Cu2MgSiSe3S (Cm), N-for-Se substitution (N_Se), site 4b at 0.12 0.23 0.74 by r²SCAN with HSE06 band edges (remark: further charges may be stable) -> (0/−1) level relative to the valence band maximum 0.52 eV, (0/−1) level's depth below the conduction band minimum 1.70 eV
Mg8B5N10I (Imma), B vacancy (V_B), site 8h at 0 0.11 0.1 by HSE -> (+3/+2) level relative to the valence band maximum 0.48 eV, (+3/+2) level's depth below the conduction band minimum 3.46 eV, (+2/+1) level relative to the valence band maximum 2.27 eV, (+2/+1) level's depth below the conduction band minimum 1.66 eV, (+1/0) level relative to the valence band maximum 2.58 eV, (+1/0) level's depth below the conduction band minimum 1.35 eV
CsYCdSe3 (Cmcm), Se vacancy, site 8f at 0 0.38 0.54 by r²SCAN+rVV10 with HSE06 band edges (remark: further charges may be stable) -> (+2/+1) level relative to the valence band maximum 0.90 eV, (+2/+1) level's depth below the conduction band minimum 2.24 eV, (+1/0) level relative to the valence band maximum 1.14 eV, (+1/0) level's depth below the conduction band minimum 1.99 eV
3C-aluminum nitride, N vacancy (V_N) by HSE -> (+3/+2) level relative to the valence band maximum 0.63 eV, (+3/+2) level's depth below the conduction band minimum 3.93 eV, (+2/+1) level relative to the valence band maximum 0.99 eV, (+2/+1) level's depth below the conduction band minimum 3.57 eV, (+1/0) level relative to the valence band maximum 4.14 eV, (+1/0) level's depth below the conduction band minimum 0.41 eV
ordered Hf0.5Zr0.5O2 (Pc), W-for-Hf substitution next to a La-for-Hf substitution (W_Hf–La_Hf), an ordered alloy by HSE -> (+2/+1) level relative to the valence band maximum 0.48 eV, (+2/+1) level's depth below the conduction band minimum 5.11 eV, (+1/0) level relative to the valence band maximum 3.24 eV, (+1/0) level's depth below the conduction band minimum 2.34 eV, (0/−1) level relative to the valence band maximum 3.70 eV, (0/−1) level's depth below the conduction band minimum 1.89 eV
ScAl3N4 (Cm), N vacancy, site 2a at 0.3 0 0.29 by HSE (remark: further charges may be stable) -> (0/−1) level relative to the valence band maximum 4.30 eV, (0/−1) level's depth below the conduction band minimum 0.73 eV, (−1/−2) level relative to the valence band maximum 5.00 eV, (−1/−2) level's depth below the conduction band minimum 0.03 eV
scheelite-type yttrium orthovanadate (I41/a), Cl-for-O substitution (Cl_O) by r²SCAN with HSE06 band edges -> (+1/0) level relative to the valence band maximum 2.92 eV, (+1/0) level's depth below the conduction band minimum 1.47 eV
SrZnPF (P4/nmm), La-for-Sr substitution (La_Sr) by HSE (remark: further charges may be stable) -> (+1/0) level relative to the valence band maximum 1.70 eV, (+1/0) level's depth below the conduction band minimum 0.02 eV
HfO2 (hafnia) (Pca21), Sc-for-Hf substitution (Sc_Hf) by PBE0 -> (0/−1) level relative to the valence band maximum 1.10 eV
AgZnInTe3 (Cm), Li-for-Zn substitution (Li_Zn) by HSE -> (0/−1) level relative to the valence band maximum 0.03 eV, (0/−1) level's depth below the conduction band minimum 0.99 eV
alpha-calcium fluoride, F vacancy next to an Y-for-Ca substitution (V_F–Y_Ca) by r²SCAN -> (+2/+1) level relative to the valence band maximum 5.76 eV, (+1/0) level relative to the valence band maximum 6.59 eV, (0/−1) level relative to the valence band maximum 7.91 eV
beta-Si3N4 (P63/m), C on N's site next to C on N's site by HSE -> (0/−2) level relative to the valence band maximum 3.39 eV, (0/−2) level's depth below the conduction band minimum 2.38 eV